| Formula | Symmetry | Theory | Remark | Energy of formation [eV/atom] |
|---|---|---|---|---|
| InGaNAs | Pmm2 | GGA-PBEsol | - | -0.01 |
| LuLiSn2 | P4/nmm | optB88-vdW | doubtful: it includes the strain energy of another functional's geometry | -0.42 |
| Fe6AlSi | P-6m2 | PET-OMat-S (machine-learned potential) | - | -0.21 |
| MgSe2 | P63/mmc | rev-vdW-DF2 | doubtful: the cell's symmetry or starting geometry may have kept it from a lower structure | -0.36 |